Simulation summary

wurtzite MgTe in P63mc, -0.75% biaxial strain in the (0001) plane / r²SCAN / total energy per atom referenced to zero strain 0.806 meV/atom / mean biaxial stress (tension positive) -0.520 GPa
Al<sub>4</sub>InSb<sub>3</sub>As<sub>2</sub> in R3m, #160 / optB88-vdW / harmonic mean of the directional hole effective masses 0.149 m0